First-principles data

Crystal	Case	Functional	Remark	Result
(0001) surface of β-Si3N4 covered with NH2 (6.0 nm⁻²) and NH (6.0 nm⁻²)	reaction Si-N-H* + AlMe3 → Si-N-AlMe2* + CH4 (next cycle's ligand exchange; following N-H* + SiCl4 → N-SiCl3* + HCl and then N-SiCl3* + NH3 → N-SiCl2(NH2)* + HCl and then N-SiCl2(NH2)* + NH3 → N-SiCl(NH2)2* + HCl and then N-SiCl(NH2)2* + NH3 → N-Si(NH2)3* + HCl; the grafted Si is bonded to one NH of the surface), 1.50 nm² surface cell	r2SCAN+rVV10	charges from the smooth valence density	net Bader charge of the reacting N at the TS -1.83 e; net Bader charge of the reacting H at the TS 0.34 e; net Bader charge of the reacting Al at the TS 2.32 e; net Bader charge of the reacting C at the TS -0.54 e
bare Cu(110) facet	reaction N2H4 → NHNH2* + H* (dissociative adsorption), surface cell area 1.08 nm²	r2SCAN+rVV10	-	Bader charge on the reacting N atom in the transition state -0.71 e; Bader charge on the reacting H atom in the transition state -0.04 e
(2×1) oxygen-covered W(110) surface at half-monolayer coverage in threefold sites	reaction NH3 → NH2* + H* (dissociative adsorption), surface cell area 1.13 nm²	r2SCAN+rVV10	-	Bader charge on the reacting N atom in the transition state -1.18 e; Bader charge on the reacting H atom in the transition state 0.08 e